Simulation summary

r²SCAN+rVV10 gives SSc$_4$Se$_2$Si (Pmmm) a calculated band gap of 0.00 eV.
evGW@r²SCAN predicts that C$_8$H$_{10}$N$_2$ (P2$_1$/c) (at 2 gigapascals) has a calculated band gap of 10.08 eV.
PET-MAD-S 1.6 (machine-learned potential) gives KO$_4$Se (P-1) ([100] axis strained uniaxially by +1.5%) a volume of 17.1 Å³ per atom.
r²SCAN+D3(BJ) predicts that ZrP2O6Cl2 (P-3m1) has an elastic constant C33 of 39.93 GPa, an elastic constant C44 of 35.80 GPa and a Poisson's ratio (Hill average) of 0.206.
HSE gives HfKO$_6$TiY (F-43m) (in the KLaHfTiO$_6$ lattice) a calculated smallest direct gap of 3.730 eV.
MACE-MPA-0 (machine-learned potential) gives Ti2ReIr2CoAl2 (P-4m2) a lowest optical phonon at the zone centre (negative if imaginary) of 109.8 cm⁻¹.
AM05 gives C$_4$Ti$_2$VZr (C2/m) (under biaxial strain of -3.6% in the (001) plane) (remark: doubtful: the average over energy may be far from the value at the Fermi level itself, and can even change the other way) a density of states within about 0.2 eV of the Fermi level of 0.292 states/eV per atom.
PET-OMat-S (machine-learned potential) predicts that Nb5CoZn4 (P4/mmm) has a lowest optical phonon at the zone centre (negative if imaginary) of 57.32 cm⁻¹.
rev-vdW-DF2 predicts that AuLi$_2$S$_2$ (I4/mmm) has a density of states within about 0.2 eV of the Fermi level of 0.377 states/eV per atom.
SevenNet-l3i5 (machine-learned potential) predicts that HfMgNi$_4$ (F-43m) has a longitudinal speed of sound in a polycrystal of 5.318 km/s, a transverse speed of sound in a polycrystal of 2.506 km/s and an elastic Debye temperature of 354.7 K.
GGA-PBEsol gives AsS$_3$Sc$_4$ (I4/mmm) a volume of 17.8 Å³ per atom.
r²SCAN predicts that Rh2MnIn (P4/mmm) has a net moment of 1.16 μB per atom.